compound  system  functional  remark  nearest-neighbour distance from the molecule's H to surface O [Å]  Q<sub>Bader</sub>(adsorbate) [e]
methylated a-SiO<sub>2</sub> slab modeling SiOCH, bearing 2.8 Si-CH<sub>3</sub> groups and 1.4 OH groups per nm²  pyrrole adsorbed, 1.45 nm² supercell  r2SCAN+rVV10  one patch of a glass that a learned potential made; the slab may have a lower form  2.13  0.03